DFT (PBEsol) gives Ba$_2$SH$_2$ (P$\bar{3}$m1) (P = 3 GPa) a volume of 23.1 Å³ per atom. mTASK gives Ti$_4$Pt$_3$NiGe$_4$ (R3m) (remark: doubtful: the run may have ended in a false, metastable or unconverged electronic or spin state) a calculated band gap of 0.00 eV. HSE06 hybrid DFT gives NbW$_5$Mo$_2$ (I4/mmm) a lowest optical phonon at the zone centre (negative if imaginary) of 130.4 cm⁻¹. MACE-MPA-0 (machine-learned potential) gives YRuO3 (Pnma) (+0.8% biaxial strain in the (010) plane) a volume of 11.8 Å³ per atom. r2SCAN meta-GGA gives In$_2$Ga$_2$AlAs$_5$ (I$\bar{4}$m2) (remark: without LO-TO splitting) a top optical phonon of 367 cm⁻¹. DFT-LDA predicts that AuGaSSe (I2$_1$2$_1$2$_1$) has a calculated band gap of 0.00 eV. rSCAN gives AlB$_4$N$_5$ (I$\bar{4}$) (ε$_{biax}$ = +4.5% in the (001) plane, all other strains zero) an energy relative to the unstrained cell of 62.25 meV/atom and a mean in-plane stress, positive in tension of 30.68 GPa. DFT (PBEsol) predicts that InScAl3N5 (R3m) (+2.4% uniaxial strain along [0001]) has a static permittivity of 10.9. SCAN+rVV10 predicts that ordered Ge$_{0.75}$Si$_{0.25}$ (R3m) has a calculated smallest direct gap of 0.631 eV. HSE06 hybrid DFT predicts that MgScTiCSn (Pmmm) has an elastic Debye temperature of 544.0 K. PET-OMat-S+D3(BJ) (machine-learned potential) gives KIrSe$_2$ (R$\bar{3}$m) a lowest optical phonon at the zone centre (negative if imaginary) of 107.4 cm⁻¹. HSE12s predicts that CaLaRu$_2$Sn$_2$ (P4mm) has a calculated band gap of 0.00 eV.